DFT results

[HSE06 (partly with r²SCAN force constants) + T-matrix and Boltzmann transport] 3C-SiC in F-43m, Mn incorporated on the Si sublattice (MnSi), charge +1, 2 unpaired electrons, no free-carrier scattering, 1e20 defects/cm³ (remark: the same calculation in r2SCAN missed its lab check on dopants that give free carriers; the defect's scattering is probably a little low; leaves out scattering by the defect's spin or reorientation; from a small supercell, whose images affect the defect strongly): ⟨τph-def⁻¹⟩ at 2 THz = 0.15 ns⁻¹, ⟨τph-def⁻¹⟩ at 3 THz = 0.88 ns⁻¹, ⟨τph-def⁻¹⟩ at 4 THz = 3.8 ns⁻¹, ⟨τph-def⁻¹⟩ at 6 THz = 110 ns⁻¹, ⟨τph-def⁻¹⟩ at 8 THz = 120 ns⁻¹, ⟨τph-def⁻¹⟩ at 12 THz = 71 ns⁻¹
[DFT (r2SCAN)] Al, Rh at a substitutional site (RhAl) (remark: the same calculation in PBEsol missed its lab check): isotropic elastic dipole (positive for lattice expansion) = -4.1 eV
[transition-state theory on HSE06-D3(BJ)//r²SCAN+rVV10] a-Si3N4 surface bearing 4.3 NH2 groups and 4.3 NH groups per nm², reaction N-H* + CoCp2 → N-Co(C5H5)* + CpH (CoCp2 = bis(cyclopentadienyl)cobalt), 1.16 nm² cell, gas at 10 Pa (remark: r2SCAN+rVV10 missed its lab check on sticking probabilities; a lower path may exist; a spin crossing wasn't calculated; its edge-sharing tetrahedra may be unusually reactive; its electronic state is in doubt; one patch of a glass that a learned potential made; the slab has a lower form): activation energy for reaction out of the adsorbed state from the Arrhenius equation at 250 °C = 1.37 eV, log10(k/s⁻¹) from the adsorbed state at 250 °C = -1.8, common logarithm of the rate coefficient for the reverse process (per second) at 250 °C = 6.8, log10 γ (γ = reaction probability per collision) at 250 °C = -12.1
[PBEsol + Landauer transport] asymmetric 40.5° grain boundary (5 -14 3)/(-5 -13 6) (Σ23) in CsCl-type RuAl (remark: the same calculation in r2SCAN missed its lab check on pure metals' clean boundaries; a form of nearly equal energy has another resistance): resistance-area product = 1.32 fΩ m², R̄ (incident from (5 -14 3) grain) = 63.5 %, R̄ (incident from (-5 -13 6) grain) = 64.3 %, G/A (Landauer) = 0.4844 ×10¹⁵ S/m²
[DFT (r2SCAN)] InGaZnO4 (amorphous, quench rate = 3 K/ps), Zn atom (bonded to 5 O; 3.83 Å from the defect) at an O vacancy (charge 0; the missing O was bonded to 1 In, 1 Ga and 2 Zn; nearest metals In at 1.5 Å, Ga at 1.8 Å, Zn at 2.2 Å, Zn at 2.7 Å and Ga at 3.5 Å) (remark: such values missed their lab check; a learned potential made the glass; includes a lasting rearrangement of the glass): nuclear quadrupole coupling constant C_Q of ⁶⁷Zn = 21.0 MHz, EFG asymmetry parameter η = 0.55
[RPBE ΔSCF on r²SCAN+rVV10 geometries] Mo(110) slab with a p(2×1) array of O adatoms in threefold-coordinated hollows (½ monolayer), F atom (bonded to Si, and to Mo of the surface) of intact adsorbed SiF4, coverage 0.89 per nm² (remark: its lab check passed, but had no case like this; partly dissociated, with a bond stretched by over 18%; at best metastable, as a reacted form is lower): F 1s core-level binding energy (CLBE, Fermi-level reference, aligned to one measured peak) = 684.48 eV
[rev-vdW-DF2] Cp adsorbed on Rh(111) precovered with 3.0 I per nm², 1.01 nm² cell: shortest adsorbate-to-substrate C–Rh bond distance = 2.11 angstrom, maximum C-C bond length within the adsorbate = 1.48 angstrom
[transition-state theory on optB88-vdW//r²SCAN+rVV10] clean TiN(100) surface, reaction Mo(MeCp)(CO)2(NO) → O* + C8H7MoNO2* (Mo(MeCp)(CO)2(NO) = dicarbonyl(methylcyclopentadienyl)(nitrosyl)molybdenum), 1.16 nm² cell, gas at 10 Pa (remark: r2SCAN+rVV10 missed its lab check on sticking probabilities): activation energy for reaction out of the adsorbed state from the Arrhenius equation at 250 °C = 0.44 eV, log10(k/s⁻¹) from the adsorbed state at 250 °C = 8.9, common logarithm of the rate coefficient for the reverse process (per second) at 250 °C = -5.0, log10 γ (γ = reaction probability per collision) at 250 °C = 0.0
[r²SCAN+rVV10] amorphous SiO2 with 4.1 Si-CH3 per nm², band of the symmetric Si-C stretch of CH3 bonded to Si (mixed with the rock of CH3 bonded to Si; motion of the slab's own bonds; one mode per cell), 1.5 nm² cell (remark: not checked against measurements; one small patch, and a learned potential made the glass; less sure, as it couples to atoms that were held): per-cell infrared absorption intensity for light polarized normal to the surface = 2.0 km/mol
[ωB97X-D3(BJ)] gaseous Al(NMe3), name: (trimethylamine)aluminium: Hirshfeld charge q(Al) = -0.21 e, Hirshfeld charge on the trimethylamine ligand = 0.21 e, net Hirshfeld spin population at the Al site = 0.85, Hirshfeld spin population on the trimethylamine ligand = 0.14
[ωB97M-V/SMD//B3LYP-D4] wet-etch step in which aqueous HF2⁻ breaks the Si-O bond of SiF2-O in a SiF2O(SiH2O) ring model of strained SiO2, 3 further explicit waters, etchant at 1 mol/L, associative path (remark: this method missed its lab check; no saddle was found, so a constrained structure stands in for it): activation free energy from the separated reactants to the first transition state (Si–O bond formation) at 25 °C = 28.3 kJ/mol
[r²SCAN-D4//ωB97X-D3(BJ)] gas-phase dissociative ionization e⁻ + ReO(NMe2) → ReO⁺ + NMe2 + 2 e⁻ (remark: not checked against measurements; a ground state's spin is unsure): thermochemical onset at 0 K = 12.34 eV
[ωB97M(2) with measured sublimation enthalpies and rev-vdW-DF2's formation energy of the solid] reaction TaI5(g) + 7/3 [AlCl3]2(g) + 7 H2(g) → Al3Ta(s) + 5/3 AlI3(g) + 14 HCl(g) (remark: the same calculation in ωB97M-V missed its lab check): enthalpy change of the reaction at 298 K = 14.87 eV
[DFT (r2SCAN)] β-Ga2O3, C in an interstitial position (C_i), net spin 1 μB at charge +3 and 0 μB at charge +2, in a metastable form at charge +3 (remark: one charge is never the lowest (negative U); one vibration describes it poorly; such values missed their lab check): effective phonon energy at charge +3, +3/+2 configuration coordinate = 32 meV, Huang-Rhys parameter for charge state +2, from the relaxed geometry of charge state +3 = 45, effective phonon energy at charge +2, +3/+2 configuration coordinate = 44 meV
[DFT (r2SCAN)] indium gallium oxide (amorphous, 3 In per 1 Ga), O atom (bonded to 4 In; 2.77 Å from the defect) at interstitial H (charge -1; as a hydroxyl; nearest metals In at 2.5 Å, In at 2.5 Å, In at 2.8 Å, In at 3.0 Å and In at 3.1 Å) (remark: not checked against measurements; a learned potential made the glass; it may ionize in a larger cell; metals trap two of the electrons, and in HSE06 such forms are almost never as stable as charge +1; includes a lasting rearrangement of the glass; without the cell's charged background, about 0.2 eV higher per unit of positive charge; with the core hole its sign may differ): initial-state ΔBE(O 1s) vs. the O mean in the defect-free film = 0.09 eV, ΔEB(O 1s, initial state) with respect to the same site in the defect-free cell = 0.27 eV
[PBE0-D3(BJ)] gaseous Ga(triaz), triaz: 1,3-diisopropyltriazenido: dipole moment = 0.35 D, E(HOMO) = -5.84 eV, theoretical HOMO-LUMO separation = 4.33 eV, zero-point vibrational energy (ZPVE) = 533.4 kJ/mol, standard entropy S° at 298 K = 476 J/(mol K), harmonic vibrational frequency of the most intense IR band = 1393 cm⁻¹
[ωB97M-V/C-PCM//B3LYP-D4] Si-N bond breaking by H3PO4 (aqueous, SiO_xN_y cluster model Si(OSiH3)(NH2)2-NHSiH3), 3 further explicit waters, etchant at 1 mol/L, associative path (remark: this method missed its lab check; the change with temperature is unreliable; probably overstates the barrier, as another protonated group would leave first; ωB97M-V's Si-N barriers are far below those from measured etch rates): log10(k_Eyring/s⁻¹) per bond at 80 °C with 1 mol/L etchant = 4.5, log10(k_Eyring/s⁻¹) per bond at 160 °C with 1 mol/L etchant = 5.7
[binary-encounter-Bethe (BEB) theory on Hartree-Fock orbitals with an ωB97M-V threshold] gaseous TiF3Cl, name: chlorotrifluorotitanium (remark: not checked against measurements; Hartree-Fock's electronic state may differ from DFT's): total electron impact ionisation cross-section at 15 eV = 0.389 Å², total electron impact ionisation cross-section at 20 eV = 1.54 Å², total electron impact ionisation cross-section at 30 eV = 4.18 Å², total electron impact ionisation cross-section at 50 eV = 6.80 Å², total electron impact ionisation cross-section at 70 eV = 7.80 Å², total electron impact ionisation cross-section at 100 eV = 8.16 Å²
[r²SCAN + T-matrix and Boltzmann transport] MgO, oxygen monovacancy (V_O), charge +2, no free-carrier scattering, 1e20 defects/cm³, 300 K, relaxation-time approximation (remark: this method missed its lab check on dopants that give free carriers; the defect's scattering is probably a little low; a lower structure may have been missed; this charge state may not be the stable one): phonon frequency f_50 at 50% of the accumulated κph = 5.6 THz, MFP at the 50% point of the phonon thermal conductivity accumulation function = 33 nm
[ωB97X-D3(BJ)] TS for the homogeneous vapor-phase exchange of ligands that converts Rh(CH2CHCH2)3 and SiH2Cl2 into Rh(CH2CHCH2)2Cl and SiH2ClCH2CHCH2, singlet path: Rh···C separation in the bond undergoing cleavage = 2.36 angstrom, MBO of the breaking Rh–C bond = 0.77, Si···Cl separation in the bond undergoing cleavage = 2.34 angstrom, MBO of the breaking Si–Cl bond = 0.70, distance between the Rh and Cl atoms of the bond being made = 3.41 angstrom, Mayer's bond order for the nascent rhodium-chlorine bond = 0.12
[binary-encounter-Bethe (BEB) theory on Hartree-Fock orbitals with an ωB97M-V threshold] gaseous FeCpCl(CO), name: carbonylchloro(cyclopentadienyl)iron (remark: not checked against measurements; Hartree-Fock's electronic state may differ from DFT's; a ground state's spin is unsure): peak electron-impact total ionization cross section (TICS) = 18.5 Å², electron ionization (EI) cross-section peak energy = 82 eV
[RPBE-D3//r²SCAN+rVV10] SiH2(NHtBu)2 adsorbed on fluorinated wurtzite ZnO(10-10), with 11.9 F per nm², coverage 0.50 per nm², intact (remark: not checked against measurements; the surface is metastable, as it has a lower form; a bond of the surface opens): adsorption energy (negative if bound) = -1.41 eV
[r²SCAN + T-matrix and Boltzmann transport] c-BAs, Mg in an interstitial position (Mg_i), charge +2, no free-carrier scattering (remark: this method missed its lab check on dopants that give free carriers): κph (T = 300 K, n_def = 1 × 10¹⁷ cm⁻³) = 1420 W m-1 K-1, lattice thermal conductivity at 300 K for a defect concentration of 1 × 10¹⁸ cm⁻³ = 1170 W m-1 K-1, kL (300 K, defect conc. 1e19 cm⁻³) = 526 W m-1 K-1, lattice thermal conductivity (LTC) with 1 × 10^20 defects/cm^3 at T = 300 K = 170 W m-1 K-1, lattice part of the thermal conductivity at 300 K with 1 × 10²¹ defects per cm³ = 72.8 W m-1 K-1
[harmonic transition-state theory on optB88-vdW//rev-vdW-DF2] the reaction CH2N* → CH2* + N* on Si-terminated Mo5Si3(110) (remark: the same calculation in rev-vdW-DF2 missed its lab check on barriers): log₁₀ of the forward rate constant kf (s⁻¹) at 200 °C = -1.7, log₁₀ of the forward rate constant kf (s⁻¹) at 300 °C = 0.9, log₁₀ of the forward rate constant kf (s⁻¹) at 400 °C = 2.8, base-10 logarithm of the per-site reverse rate constant in s⁻¹ at 300 °C and unit coverages = -1.1
[harmonic transition-state theory on r²SCAN+rVV10//rev-vdW-DF2] H2O2_ad → 2 OH_ad on W(110) (remark: the same calculation in rev-vdW-DF2 missed its lab check on barriers; no saddle, as the path falls straight to the products; a reactant or product has no intact minimum): base-10 logarithm of the per-site reverse rate constant in s⁻¹ at 300 °C and unit coverages = -21.0
[DFT (PBEsol)] polar orthorhombic (Pca21) HfO2 with Er on 6.25% of the cation sites and compensating vacancies on 1.56% of the O sites, (001) film at +2% biaxial strain, one quasi-random Hf30Er2O63 cell (remark: not checked against measurements): mean static k value at fixed strain = 24.7, out-of-plane static dielectric constant at fixed strain = 24.9, orientationally averaged ε∞ = 5.06, static k value along the long a-axis at fixed strain = 21.3, clamped static relative permittivity along b = 27.9, polar-axis (c) static dielectric constant, strain-clamped = 24.9
[rev-vdW-DF2 on r²SCAN+rVV10 geometries] hydrogenated amorphous silicon nitride (SiN:H) with 20% H (modelled as Si44N62H26), one NO molecule, at one cell's bottleneck, centred 0.99 Å from the nearest atom of the undisturbed glass, closest contact N to Si 1.99 Å (remark: not checked against measurements; the glass is a bond-switching model; the search can miss sites where the gas takes an electron or reacts; for the intact gas, which may also react with the glass; the gas reacts beyond the saddle; the gas is partly an ion, which semilocal DFT favours; some of the gas's spin passes to the glass): ETS − E_gas for permeation (TS: highest point of the easiest path through the glass, gas: free-gas reference state) = 3.68 eV, bottleneck energy of the easiest diffusion path through the glass, relative to the most stable site = 3.67 eV
[r²SCAN+rVV10] V(001)/P4mm-BaTiO3(001)/V(001) junction in short circuit, 17 cation planes thick, ending in BaO, bcc V strained to fit the film, abrupt single-domain model, polarity named as it started (remark: not checked against measurements; the electrode is strained by up to 5.9%; the film lost most of its polarization as it relaxed; carriers spilled into the film in r2SCAN+rVV10, so barriers and fields reflect a pinned band edge, not the interface; rough, as the potential in the film isn't linear): electric displacement at the centre of the film = 5.6 μC cm⁻²
[r²SCAN+rVV10] Pca2₁ Hf0.5Zr0.5O2 with 6.25% Sm on cation sites, compensated by vacancies on 1.56% of O sites, stress-free, one quasi-random Hf15Zr15Sm2O63 cell: mean static k value at fixed strain = 23.3, static k value along the long a-axis at fixed strain = 20.2, clamped static relative permittivity along b = 24.4, polar-axis (c) static dielectric constant, strain-clamped = 25.2
[RPBE on rescaled rev-vdW-DF2 geometries] zinc incorporated at one lattice site of the aluminum plane that terminates the (001) surface of theta-phase CuAl2 (remark: the same calculation in rev-vdW-DF2 missed its lab check on pure metals): substitution energy E_sub (Zn on the Al site, elemental solid reference states) = -0.02 eV, segregation energy ΔE_seg referenced to a like site 4.7 Å beneath the surface (negative values favour this site) = -0.26 eV
[DFT (r2SCAN)] amorphous mixed oxide of indium, gallium and zinc in the atomic proportions 3:1:1, O atom (bonded to 1 In, 1 Ga and 1 Zn; 3.88 Å from the defect) at an O vacancy (charge +2; the missing O was bonded to 2 In and 2 Zn; nearest metals Zn at 2.2 Å, Zn at 2.7 Å, In at 2.9 Å, Ga at 3.1 Å and Ga at 3.1 Å) (remark: not checked against measurements; a learned potential made the glass; without the cell's charged background, about 0.2 eV higher per unit of positive charge; with the core hole its sign may differ): initial-state ΔBE(O 1s) vs. the O mean in the defect-free film = -0.05 eV, ΔEB(O 1s, initial state) with respect to the same site in the defect-free cell = -0.44 eV
[optB88-vdW on rev-vdW-DF2 geometries] clean α-Al2O3(0001) surface, ordered monolayer of the alcohol C10H5F17O (R-OH → RO* + H*, R = 1H,1H,2H,2H-perfluorodecyl, H* on a surface anion) (remark: this kind of calculation missed its lab check; at one density or more, a surface atom has sunk, which raises the work function, and another form may be as low): surface coverage that minimizes the energy per molecule (out of 2.04, 2.56 and 3.41) = 2.04 molecules/nm²